DFT results

Formula	Symmetry	Case	Functional	Remark	Result
Sc3Rh7P4	C2/m	neutral P vacancy (5-fold site), 28-atom cell	GAM	-	electronic density of states near the Fermi level (within about 0.4 eV) 0.537 states/eV per atom
La4SbSe2S	Imma	neutral Sb-on-S antisite, 32-atom cell	DFT (PBEsol)	-	electronic density of states near the Fermi level (within about 0.4 eV) 0.500 states/eV per atom
InCa₄Sb	P4/mmm	P substituting for Sb (P_{Sb}), substituted fraction x = 1/4	DFT (PBEsol)	-	electronic density of states near the Fermi level (within about 0.4 eV) 0.470 states/eV per atom
Sn₂Cu	Pnma	(100) face, 10.7 Å thin film	r2SCAN+SOC	doubtful: it includes the strain energy of another functional's geometry	surface energy γ 0.56 J m⁻²
Al₂Pt₅Y	I4/mmm	(100) face, 6.1 Å thin film	DFT (r2SCAN)	-	average nearest-neighbor distance ⟨dNN⟩ 2.603 Å; vertical distance between the film's topmost and bottommost nuclei 4.356 Å; shortest interatomic distance 2.468 Å
AlAg₂Sc₂	Cmmm	(110) face, 4.2 Å thin film	DFT (PBEsol)	-	electronic density of states near the Fermi level (within about 0.2 eV) 0.925 states/eV per atom
AlFe₄VSi₂	R3̄m	(112̄0) face, 7.8 Å thin film	DFT (PBEsol)	doubtful	vacuum work function 4.91 eV
AlMnCa₂O₅	Ima2	N substituting for O (N_{O}) (next to 2 Al), substituted fraction x = 1/20	DFT (r2SCAN)	-	length of lattice vector a 14.12 Å; b 5.614 Å; lattice constant c 5.351 Å; average distance from the dopant site to its 2 nearest neighbors 1.790 Å; change in average atomic volume -1.097 %
GaAgSr₂	P4/mmm	-	DFT (r2SCAN)	-	formation energy from the elements -0.30 eV atom⁻¹
Bi₃TeS₂	P3̄m1	neutral vacancy on the S sublattice (V_{S}) (6-fold site), 48-atom supercell, elemental reference states	DFT-LDA	doubtful: it includes the strain energy of another functional's geometry	formation enthalpy 2.30 eV
Co₅RuWNb	Pmm2	neutral W antisite on the Nb site (W_{Nb}), 32-atom supercell, elemental reference states	TM	doubtful: it includes the strain energy of another functional's geometry	formation enthalpy 0.57 eV
Sc4Ge2O	I4/mmm	-	DFT (r2SCAN)	-	length of lattice vector a 4.150 Å; lattice constant c 14.71 Å; calculated density 4.471 g/cm3; average nearest-neighbor distance ⟨dNN⟩ 2.407 Å; shortest interatomic distance 2.075 Å
Zn₅NbHf₄	P4/mmm	(101) face, 9.8 Å thin film	optB88-vdW	-	vacuum work function 4.24 eV
MgGa2Al2	I4/mmm	-	r2SCAN+SOC	-	volume per atom 18.6 Å^3/atom
AgAsO₃	R3̄	Cu substituting for Ag (Cu_{Ag}), substituted fraction x = 1/8	DFT (PBEsol)	-	substitution energy E_sub -0.03 eV
Ag₂Pd	Pnma	(001) face, 4.5 Å thin film	HISS	-	calculated bandgap energy 0.00 eV